Within r²SCAN on HSE06 geometries, $\mathrm{F_{N}}$-$\mathrm{Cd_{Ga}}$ in GaN (charge 0, spin 1/2, about C1 symmetry, nucleus: Ga with 3 N at 1.94 to 1.96 Å, with the most spin) (remark: this charge is never the stable one; the isotropic part lacks core polarization; in a test radical the isotropic part was over 25% off the all-electron value) is found to have a ⁶⁹Ga isotropic hyperfine coupling of 1668 MHz and a Ga-69 dipolar hyperfine constant A$_{dip}$ (A∥ = A$_{iso}$ + 2A_dip) of 73.8 MHz.